Simulation summary

At the PET-OMAD-S (machine-learned potential) level, Hg3Zn3SSe5 in P3m1 shows a minimum optical phonon frequency ω_min at the Γ point (imaginary modes negative) of 15.33 1/cm.

At the DFT-PBE level, Mg2ZnO3 in P-3m1 ([0001] axis strained by +3%, remaining dimensions unchanged) shows a minimum optical phonon frequency ω_min at the Γ point (imaginary modes negative) of 112.6 1/cm, an orientationally averaged electronic relative permittivity ε_r,∞ of 3.812, a long-wavelength index of refraction (isotropic average) of 1.952 and a refractive index difference n_e − n_o of -0.003.

At the SevenNet-l3i5 (machine-learned potential) level, HfMo2N3 in P63/mmc shows a minimum optical phonon frequency ω_min at the Γ point (imaginary modes negative) of 43.98 1/cm.

According to PET-OMat-S (machine-learned potential), W2CSi in R-3m has a minimum optical phonon frequency ω_min at the Γ point (imaginary modes negative) of 89.45 1/cm.

According to MACE-MPA-0 (machine-learned potential), Cd2AlNbS6 in R3 has a minimum optical phonon frequency ω_min at the Γ point (imaginary modes negative) of 46.90 1/cm.

At the rigid-ion Morse (force field) level, akimotoite (MgSiO3) in R-3 (+1.5% biaxial strain in the (0001) plane) shows a minimum optical phonon frequency ω_min at the Γ point (imaginary modes negative) of 181.5 1/cm.

At the MACE-MPA-0 (machine-learned potential) level, δ′-niobium mononitride in P63/mmc (biaxially strained by +1.6% in the (0001) plane, cell otherwise fixed) shows a minimum optical phonon frequency ω_min at the Γ point (imaginary modes negative) of 176.3 1/cm.

At the DFT-PBEsol level, MgZnSSe in P3m1 shows a minimum optical phonon frequency ω_min at the Γ point (imaginary modes negative) of 68.46 1/cm, an orientationally averaged electronic relative permittivity ε_r,∞ of 5.525 and a long-wavelength index of refraction (isotropic average) of 2.350.

At the rigid-ion Morse (force field) level, Ba2SnTiO6 in P4/mmm (+4.5% biaxial strain parallel to (001)) shows a minimum optical phonon frequency ω_min at the Γ point (imaginary modes negative) of 85.55 1/cm.

According to DFT (r2SCAN), Cs4CdAsP in R3m has a minimum optical phonon frequency ω_min at the Γ point (imaginary modes negative) of 27.55 1/cm.

At the DFT-PBEsol level, Li2TiO3 in Immm (+1.12% shear strain between [001] and [100]) shows a minimum optical phonon frequency ω_min at the Γ point (imaginary modes negative) of -177.8 1/cm, an orientationally averaged electronic relative permittivity ε_r,∞ of 5.450 and a long-wavelength index of refraction (isotropic average) of 2.335.

At the RPBE level, Ca3CTe in Pm-3m (under uniaxial strain of -0.75% in the [001] direction) shows a minimum optical phonon frequency ω_min at the Γ point (imaginary modes negative) of 61.06 1/cm.

According to DFT-PBEsol, InGaS3 in R3c (-1.5% biaxial strain in the (0001) plane) has a minimum optical phonon frequency ω_min at the Γ point (imaginary modes negative) of 63.82 1/cm.

At the MACE-MPA-0 (machine-learned potential) level, TiNbO4 in R-3m shows a minimum optical phonon frequency ω_min at the Γ point (imaginary modes negative) of 45.05 1/cm.

At the PET-OMAD-S (machine-learned potential) level, a nanosheet of germanium(II) chloride shows a minimum optical phonon frequency ω_min at the Γ point (imaginary modes negative) of 41.29 1/cm.

According to rev-vdW-DF2, HfOs in Pm-3m (+2% biaxial strain in the (111) plane) has a minimum optical phonon frequency ω_min at the Γ point (imaginary modes negative) of 140.9 1/cm.

At the PBE+D3(BJ) level, ZrSSe in P3m1 shows a minimum optical phonon frequency ω_min at the Γ point (imaginary modes negative) of 113.4 1/cm.

According to MACE-MPA-0+D3(BJ) (machine-learned potential), BST50 in Cm (-2% biaxial strain parallel to (001)) has a minimum optical phonon frequency ω_min at the Γ point (imaginary modes negative) of 99.85 1/cm.

According to DFT-PBEsol, Pb2AlSbO6 in P4/mmm has a minimum optical phonon frequency ω_min at the Γ point (imaginary modes negative) of 29.12 1/cm.

According to DFT (LDA), CaZnO2 in P3m1 (-1.5% biaxial strain parallel to (11-20)) has a minimum optical phonon frequency ω_min at the Γ point (imaginary modes negative) of 103.8 1/cm, an orientationally averaged electronic relative permittivity ε_r,∞ of 4.196 and a long-wavelength index of refraction (isotropic average) of 2.049.

According to MACE-MPA-0 (machine-learned potential), B2PN in P-4m2 (remark: doubtful: it relaxed to a cell whose proportions differ from the given one's by over 8%) has a minimum optical phonon frequency ω_min at the Γ point (imaginary modes negative) of 313.3 1/cm.

Experiment gives unstrained SiC (4H, P63mc) an electronic permittivity of 6.56 (in the basal plane) and a refractive index of 2.6. According to DFT-PBEsol, 4H-SiC in P63mc (+3.6% shear strain between [11-20] and [1-100]) has a minimum optical phonon frequency ω_min at the Γ point (imaginary modes negative) of 185.4 1/cm, an orientationally averaged electronic relative permittivity ε_r,∞ of 7.226 and a long-wavelength index of refraction (isotropic average) of 2.688.

According to DFT-PBE, PbCdSeTe in R3m (under 2 GPa) has a minimum optical phonon frequency ω_min at the Γ point (imaginary modes negative) of 60.51 1/cm.

Experiment gives unstrained ZnAl2O4 (gahnite, Fd-3m) a refractive index of 1.8 (at 589 nm, approximate value). At the DFT-PBE level, zinc aluminate spinel in Fd-3m (-3% biaxial strain parallel to (001)) shows a minimum optical phonon frequency ω_min at the Γ point (imaginary modes negative) of 185.5 1/cm, an orientationally averaged electronic relative permittivity ε_r,∞ of 3.425, a long-wavelength index of refraction (isotropic average) of 1.851 and a refractive index difference n_e − n_o of 0.030.

At the MACE-MPA-0 (machine-learned potential) level, Y3InN4 in R-3m shows a minimum optical phonon frequency ω_min at the Γ point (imaginary modes negative) of 72.11 1/cm.

According to rigid-ion Morse (force field), BaSrTiSnO6 in Pmmm (under 5 GPa) has a minimum optical phonon frequency ω_min at the Γ point (imaginary modes negative) of 110.3 1/cm.

At the rev-vdW-DF2 level, WMoTe4 in P-6m2 (+2% biaxial strain parallel to (0001)) shows a minimum optical phonon frequency ω_min at the Γ point (imaginary modes negative) of 24.08 1/cm.

According to DFT (LDA), B2 CuZr (-1.5% biaxial strain parallel to (111)) has a minimum optical phonon frequency ω_min at the Γ point (imaginary modes negative) of 155.5 1/cm.

At the DFT (r2SCAN) level, GaAl2B3N6 in P3m1 (+3% shear strain between [11-20] and [1-100]) shows a minimum optical phonon frequency ω_min at the Γ point (imaginary modes negative) of 109.2 1/cm, an orientationally averaged electronic relative permittivity ε_r,∞ of 4.765 and a long-wavelength index of refraction (isotropic average) of 2.183.

According to SevenNet-l3i5 (machine-learned potential), ScGaO3 in R32 (+2.4% biaxial strain in the (0001) plane) has a minimum optical phonon frequency ω_min at the Γ point (imaginary modes negative) of 146.6 1/cm.

At the DFT-PBE level, Mg6Zn2PN in P4/mmm shows a minimum optical phonon frequency ω_min at the Γ point (imaginary modes negative) of -145.4 1/cm.

According to PET-OMAD-S (machine-learned potential), LiLaGeP2 in Pmmm has a minimum optical phonon frequency ω_min at the Γ point (imaginary modes negative) of 74.41 1/cm.